Within r2SCAN+rVV10, the (001) surface of TaS [P4/nmm] is found to have a work function Φ of 4.8 eV. Within r2SCAN meta-GGA, Ra7H12Cl2 [P-6] is found to have a volume of 22 Å³/atom. Within r2SCAN+U, Zn5Ni24VO30 [C2/m] is found to have a heat of formation of -1.3 eV per atom. NdTmO2Te [I4mm] was studied in r2SCAN meta-GGA, where its volume equals 20 Å³/atom.